Computed values

1. GaCo₄LiO₈ (P6₃mc, no. 186): r2SCAN+U formation energy -1.49 eV per atom
2. SnCaN₂ (Pca2₁, no. 29): r2SCAN+rVV10 net magnetization 0.00 μB/atom
3. ordered Ge₀.₅Si₀.₅O₂ (I4̄, no. 82), temperature: 300: Boltzmann equation in r2SCAN average lattice thermal conductivity at 300 K from the Boltzmann transport equation with r2SCAN 11.90 W/(m K), smallest principal value of the lattice thermal conductivity tensor at 300 K calculated with the r²SCAN functional 8.90 W/(m K), r2SCAN Boltzmann-transport lattice thermal conductivity anisotropy (highest/lowest direction) at 300 K 1.50, mean phonon Γ/ω at 300 K (r2SCAN BTE) 1.70 %, wave-like tunneling fraction of the lattice thermal conductivity at 300 K from the Boltzmann transport equation with r2SCAN 1.76 %
4. Pt2Cu5Be5 (P4/nmm): r2SCAN meta-GGA spectral bandwidth of optical hyperbolicity 0.00 eV, metric chroma (C*) 15, lightness in CIE L*a*b* colour space 91, a* 1, b* 14, lowest plasma energy Ep over electric-field directions 6.66 eV
5. Lu₄SiAsSe₂ (I4̄m2, no. 119): DFT (PBEsol) formation energy -1.46 eV per atom
6. AuBiP₂S₆ (R3, no. 146): G0W0@r2SCAN (with r2SCAN's spin-orbit coupling added) calculated G0W0+SOC direct band gap 2.69 eV, calculated direct QP gap minus fundamental QP gap (G_0W_0, SOC included) 0.26 eV
7. W₂Ta (Fmmm, no. 69): r2SCAN meta-GGA average volume per atom 16.5 Å³ per atom
8. Sc₃S₄ (I4/mmm, no. 139): r2SCAN, from the Fermi surface mean intraband plasma frequency 3.62 eV
9. BiTlSe₂ (P6₃/mmc, no. 194): HSE06 hybrid DFT calculated direct band gap 0.70 eV
10. Y2GaSbO7 (Imma), wavelength: 248, thickness: 2000, diameter: 50, bias: 3, gap: HSE06, bands: semilocal: HSE06, with r2SCAN's spin-orbit correction calculated photodiode Eg 4.35 eV
11. rock-salt ZrN (Fm-3m), spin-orbit: if heavy: phonons alone in r2SCAN, at 300 K phonon-limited electrical resistivity at 300 K (r2SCAN, including any spin-orbit correction) 14.45 micro-ohm cm, electron λ_mfp (300 K, r2SCAN, any SOC correction applied) 4.8 nm
12. Ti₂ScYB₈ (P6/mmm, no. 191): r2SCAN meta-GGA formation energy -0.93 eV per atom